{"formula": "amorphous InGaZnO4", "case": "O atom (bonded to 2 Ga and 1 Zn; 2.77 Å from the defect) at interstitial H (charge -1; as H on metal; nearest metals Ga at 1.6 Å, Ga at 2.1 Å, Zn at 3.3 Å, In at 3.3 Å and Ga at 3.3 Å)", "xc": "HSE06 on r2SCAN geometries", "remark": "such values missed their lab check; a learned potential made the glass; usually not the lowest form at this charge", "¹⁷O C_Q [MHz]": 3.34}
{"formula": "amorphous HfO2 with 6.7 OH per nm²", "case": "reaction O-H* + Hf(NEtMe)4 → O-Hf(NEtMe)3* + HNEtMe (Hf(NEtMe)4 = tetrakis(ethylmethylamido)hafnium) at a full inhibitor layer of trimethoxy(propyl)silane (bound by Si(nPr)(OMe)3 + H* → SiC5H13O2* + CH4O; 2.5 per nm²), less one molecule per cell,, 1.19 nm² cell, gas at 10 Pa", "xc": "transition-state theory on HSE06-D3(BJ)//r2SCAN+rVV10", "remark": "not checked against measurements; crowded by its periodic images; one patch of a glass that a learned potential made; with estimated vibrations", "kB T² d ln k/dT for the reaction from the adsorbed state at 250 °C [eV]": 1.37, "log10 of the rate constant from the adsorbed state in s⁻¹ at 250 °C": -3.1}
{"formula": "amorphous Al2O3 surface with OH at an areal density of 7.2 nm⁻²", "case": "W atom (in C12H31N4W; bonded to 4 N, and to O of the surface) of reacted W(NtBu)2(NMe2)2 (turned into C12H31N4W (with H from the slab, on O)), coverage 0.45 per nm²", "xc": "HSE06 ΔSCF on r2SCAN+rVV10 geometries", "remark": "not checked against measurements; one small patch, and a learned potential made the glass; the surface is metastable, as it has a lower form; other products may be lower; less sure for a transition metal in a compound", "core-level W 4f7/2 binding-energy shift (relative to W bonded to 4 N in gaseous W(NtBu)2(NMe2)2) [eV]": 0.67}
{"formula": "SrHfO3 perovskite with 2 Nb on Hf sites and 1 strontium vacancy per 8 f.u.", "case": "lowest arrangement found, stress-free, space group P1, pseudocubic axes a ≤ b ≤ c", "xc": "DFT (PBEsol)", "remark": "not checked against measurements; the cell is polar, so this may be a frozen ferroelectric's response; includes local shifts around the defects", "ionic polarisation using formal charges [μC/cm2]": 4.1}
{"formula": "HF2⁻-induced rupture of the Si–C bond of Si(CH2SiH3)2F-CH2SiH3 (a molecular model of SiC or SiCO) in aqueous media", "case": "3 further explicit waters, etchant at 1 mol/L, direct path with no adduct", "xc": "PBE0-D3(BJ)/SMD//B3LYP-D4", "remark": "this method missed its lab check; the change with temperature is unreliable; B3LYP-D4 and ωB97M-V disagree, so the saddle may be misplaced", "log₁₀(k_TST/s⁻¹) per bond (80 °C, [etchant] = 1 M)": -12.9}
{"formula": "polar orthorhombic (Pca21) ZrO2 with Mg on 3.12% of the cation sites and compensating vacancies on 1.56% of the O sites", "case": "(111) film at -1% biaxial strain, one quasi-random Zr31MgO63 cell", "xc": "HSE06 on r2SCAN+rVV10 geometries", "remark": "not checked against measurements", "calculated bandgap (counting any defect levels) [eV]": 5.15}
{"formula": "breaking in water of the zirconium–oxygen bond of Zr(OH)3-OZr(OH)3, a cluster mimicking ZrO2, by NH2OH binding through its own oxygen", "case": "3 further explicit waters, etchant at 1 mol/L, an alternative to the lowest path found, a path on which the metal first binds the new group", "xc": "PBE0-D3(BJ)/SMD//B3LYP-D4", "remark": "this method missed its lab check; the metal has fewer neighbors than in many solids, so may react far more easily than its film; the metal may hold too few waters; ωB97M-V's barriers on metals are below measured ones; forms with a further bridge, which can be much lower, were left out", "ΔG‡(25 °C, largest rise from reactants or any earlier minimum) [kJ/mol]": 60.0}
{"formula": "Ta(C2H4)Cl4 on Al-terminated Al3Ta(110)", "xc": "rev-vdW-DF2", "shortest Ta-Al distance (adsorbate Ta, surface Al) [Å]": 2.91, "shortest Ta_ads–Ta_surf distance [Å]": 3.09, "shortest C-Al distance (adsorbate C, surface Al) [Å]": 2.23, "shortest Cl-Al distance (adsorbate Cl, surface Al) [Å]": 2.25, "maximum Ta–C bond distance in the adsorbate [Å]": 2.29, "C-C bond length of the adsorbed species [Å]": 1.48}